1. ZnNiTcO4 (Imm2, no. 44): r2SCAN+U ρ 6.31 g cm⁻³, energy relative to competing phases -15 meV/atom
2. K2MgNi3O8 (C2/m, no. 12): r2SCAN+rVV10 ρ 3.89 g cm⁻³, energy of cohesion 4.43 eV atom⁻¹